Computed values

When tetragonal Ag4Al (I4/m, tetragonal) is calculated with DFT-r2SCAN, the ε2 at 3 eV excluding the intraband (Drude) term is 6.8 and the ε2 at 5 eV excluding the intraband (Drude) term is 3.5.
We ran DFT-r2SCAN on orthorhombic Ca2GaGe (Amm2, orthorhombic) and found that its C11 is 112 GPa, its C12 is 21.3 GPa, its C13 is 23.2 GPa, its C22 is 90.2 GPa, its C23 is 20.9 GPa and its C33 is 95.6 GPa.
We ran DFT-r2SCAN on rhombohedral Ag2TiI6O18 (R-3, rhombohedral) and found that its enthalpy of formation is -0.61 eV atom⁻¹.
When YCoSi (Pnma) is calculated with DFT-r2SCAN, the Co–Si nearest-neighbor distance is 2.41 Å and the Y–Co nearest-neighbor distance is 2.83 Å.
When orthorhombic Ti3In5 (Pmmm, orthorhombic) is calculated with DFT-r2SCAN, the enthalpy of formation is -0.19 eV atom⁻¹.
When C10H8MnN6O4S2 (P-1) is calculated with r²SCAN+rVV10, the mean Bader charge on manganese atoms is 1.64 e, the mean Bader charge on carbon atoms is 0.48 e, the mean Bader charge on oxygen atoms is -0.66 e, the mean Bader charge on nitrogen atoms is -0.97 e, the mean Bader charge on hydrogen atoms is 0.19 e and the mean Bader charge on sulfur atoms is 0.25 e.
We ran r²SCAN+rVV10 on rhombohedral Cs3Np3ZrS8 (R-3m, rhombohedral) and found that its absolute difference between majority- and minority-spin VBM energies is 2.18 eV and its spin splitting between the conduction band edges is 0.33 eV.
We ran r²SCAN+rVV10 on monoclinic Tl2Sr(TeO3)2 (C2/m, monoclinic) and found that its E_hull is 76 meV atom⁻¹, its E_coh is 4.08 eV atom⁻¹, its calculated density is 6.45 g/cm³ and its formation energy per atom including spin-orbit coupling is -1.428 eV atom⁻¹.